DFT results

Calculations on an O atom (bonded to 2 Ga and 1 Zn; 2.96 Å from the defect) at an O vacancy holding one H (charge -1; as H on metal; the missing O was bonded to 1 In, 1 Ga and 1 Zn; nearest metals Zn at 1.6 Å, Ga at 2.1 Å, In at 2.7 Å, In at 3.6 Å and In at 3.7 Å) in reduced-density amorphous InGaZnO$_4$ (ρ = 5.24 g cm⁻³) with r2SCAN meta-GGA (remark: such values missed their lab check; a learned potential made the glass; metals trap two of the electrons, and in HSE06 such forms are almost never as stable as charge +1; includes a lasting rearrangement of the glass) yield a quadrupole coupling C_Q of ¹⁷O of 5.73 MHz and a field-gradient asymmetry η of 0.60. With PBEsol + spin-orbit coupling + Landauer transport, we obtain for the (22-41)[1-100] symmetric tilt GB in hcp Os (remark: the same calculation in r2SCAN missed its lab check) a specific resistance of 0.768 fΩ m², a mean electron reflection probability of 46.9 % and a Landauer conductance per area of 0.6102 ×10¹⁵ S/m². With binary-encounter-Bethe (BEB) theory on Hartree-Fock orbitals with an ωB97M-V threshold, we obtain for gaseous H2CS (name: thioformaldehyde) (remark: not checked against measurements) an electron-impact ionization rate coefficient (Maxwellian electrons, kT = 2 eV) of 2.9e-16 m³/s, an electron-impact ionization rate coefficient (Maxwellian electrons, kT = 3 eV) of 2e-15 m³/s, an electron-impact ionization rate coefficient (Maxwellian electrons, kT = 5 eV) of 1.1e-14 m³/s and an electron-impact ionization rate coefficient (Maxwellian electrons, kT = 10 eV) of 5.1e-14 m³/s. With r2SCAN + spin-orbit coupling + Boltzmann transport with a constant mean free path, we obtain for hexagonal InNbS$_2$ [P-6m2, #187] (r2SCAN-relaxed structure) (remark: the same calculation in r2SCAN missed its lab check) an ordinary weak-field Hall coefficient at 295 K (negative if electron-like) (field along a) of 1.40 ×10⁻¹⁰ m³/C, an ordinary weak-field Hall coefficient at 295 K (negative if electron-like) (field along c) of 2.27 ×10⁻¹⁰ m³/C and an ordinary weak-field Hall coefficient at 295 K (negative if electron-like) (averaged over directions) of 1.69 ×10⁻¹⁰ m³/C. Calculations on an O atom (bonded to 1 In and 2 Ga; 3.01 Å from the defect) at an O vacancy (charge +2; the missing O was bonded to 1 In, 1 Ga and 2 Zn; nearest metals In at 2.4 Å, Zn at 2.5 Å, Zn at 2.8 Å, Ga at 3.0 Å and Ga at 3.3 Å) in amorphous In-Ga-Zn oxide (In:Ga:Zn = 1:3:2) with LAK on r2SCAN geometries (remark: such values missed their lab check; a learned potential made the glass) yield a quadrupole coupling C_Q of ¹⁷O of 4.06 MHz. With HSE06 + one-dimensional multiphonon theory, we obtain for interstitial N in diamond cubic Si [Fd-3m] (net spin 1 μB at charge 0 and 0 μB at charge -1, in a metastable form at charge -1) (remark: such values missed their lab check badly, and real capture can be far faster) a direct multiphonon capture cross-section at 300 K (electron capture at charge 0) of 3.8e-14 cm², a direct multiphonon capture cross-section at 150 K (electron capture at charge 0) of 5.8e-14 cm², a direct multiphonon capture cross-section at 450 K (electron capture at charge 0) of 2.9e-14 cm², a direct multiphonon capture coefficient at 300 K (electron capture at charge 0) of 8e-07 cm³/s and an activation energy of the capture cross-section near 300 K (electron capture at charge 0) of -0.02 eV. With transition-state theory on rev-vdW-DF2//r2SCAN+rVV10, we obtain for the reaction O-H* + MoOF4 → O-MoOF3* + HF at a full inhibitor layer of acetylacetone (enol) (bound by Hacac + OH* → C5H7O2* + H2O; 3.6 per nm²), less one molecule per cell, on amorphous Al$_2$O$_3$ surface with an OH density of 7.2 nm⁻² (1.11 nm² supercell, gas pressure 10 Pa) (remark: not checked against measurements; from a constrained structure, not a true saddle; one patch of a glass that a learned potential made; the slab has a lower form; the top may be a constrained point on the way into the layer; with estimated vibrations) a log10 of the net rate per site in s⁻¹, ignoring competing reactions (250 °C) of 1.3, a log10 of the net rate per site in s⁻¹, ignoring competing reactions (400 °C) of 0.8 and a log10 of the net rate per site in s⁻¹, ignoring competing reactions (550 °C) of 0.5. With r2SCAN+rVV10, we obtain for the reaction MoCl5 → MoCl4* + Cl* at a full inhibitor layer of acetic acid (bound by AcOH → C2H3O2* + ½ H2; 6.7 per nm²), less one molecule per cell, on bare (111) face of copper (1.48 nm² supercell) (remark: the inhibitors move aside, over an unknown barrier) a Bader charge of the reacting Cu atom at the transition state of 0.18 e, a Bader charge of the reacting Mo atom at the transition state of 1.90 e and a Bader charge of the reacting Cl atom at the transition state of -0.56 e.